KICl [I4/mmm] was studied in r2SCAN, of the electrons alone, at long wavelengths, where its birefringence equals 0.621 and its real part of the refractive index equals 1.808.

Within r2SCAN, of the electrons alone, at long wavelengths, AgSbS2 [R-3m] is found to have a birefringence of 0.690 and a real part of the refractive index of 4.301. In the lab, AgSbS2 (miargyrite, C2/c) shows a size of the birefringence of 0.45 (at 589 nm).

Within r2SCAN, of the electrons alone, at long wavelengths, AgK2P [Cmcm] is found to have a birefringence of 0.594 and a real part of the refractive index of 2.441.

AlNaBr4 [I41/a] was studied in r2SCAN, of the electrons alone, at long wavelengths, where its birefringence equals 0.016 and its real part of the refractive index equals 1.726.

Sr2H3I [P-3m1] was studied in r2SCAN, of the electrons alone, at long wavelengths, where its birefringence equals 0.040 and its real part of the refractive index equals 2.055.

BaGeF6 [R-3m] was studied in r2SCAN, of the electrons alone, at long wavelengths, where its birefringence equals 0.026 and its real part of the refractive index equals 1.507.

Within r2SCAN, of the electrons alone, at long wavelengths, K2MoO3Se [C2/m] is found to have a birefringence of 0.194 and a real part of the refractive index of 1.777.

Within r2SCAN, of the electrons alone, at long wavelengths, CsLaCdTe3 [Cmcm] is found to have a birefringence of 0.356 and a real part of the refractive index of 2.418.